DFT results

HSE06 hybrid DFT gives LiYF4 (I41/a) a calculated bandgap energy of 10.3 eV. Measurements on LiYF4 (I41/a) find a band gap of 10.48 eV.
GW (G₀W₀@r²SCAN) predicts that a neutral interstitial O atom (Oᵢ) in chalcopyrite zinc germanium dinitride (32-atom cell) has a calculated widest DOS gap near the Fermi level EF of 2.757 eV and a calculated E_gap (HOMO-LUMO) of 2.757 eV. Experimentally, undoped ZnGeN2 (orthorhombic, Pna21) has a band gap of 3.3 eV.
r²SCAN+SOC gives a neutral Pd monovacancy (V_Pd) (site 2 of 3) in tetragonal Ca1 Pd4 Sb3 Sr2 (P4̄m2, tetragonal) (30-atom cell, from the pure elements) (remark: doubtful: it includes the strain energy of another functional's geometry) an E_form of 0.9 eV.
r2SCAN meta-GGA gives a neutral Al antisite on the As site (Al_As) in aluminium arsenide (54-atom cell) a cell spin magnetic moment of 1.994 Bohr magnetons and a maximum local spin moment of 0.180 Bohr magnetons.
MACE-MPA-0 (machine-learned potential) gives Ag-site In (In_Ag) in monoclinic Ag2 Ga9 Mg3 (C2/m, monoclinic) (1 in 4) a ΔE_sub of 0.4 eV.
HSEsol gives the (110) surface of V3Rh2Pt (P4/mmm) (5.7 Å film) an electron work function of 4.7 eV.
r2SCAN meta-GGA gives a neutral Zn monovacancy (V_Zn) (site 2 of 3) in monoclinic Ag6 Sn1 Zn6 (C2/m, monoclinic) (26-atom cell) a mean density of states in a window of roughly ±0.4 eV centred on EF of 0.283 states/eV per atom.
rMS-RPBEl predicts that a (100)-oriented film of Ru2 Si2 Zr1 (about 8 Å thick (on the ordered crystal's own axes), with Pd for the outermost Ru) has a mean density of states in a window of roughly ±0.2 eV centred on EF of 0.584 states/eV per atom, a near-EF spin polarization of 13.10 % and a maximum local spin moment of 0.280 Bohr magnetons.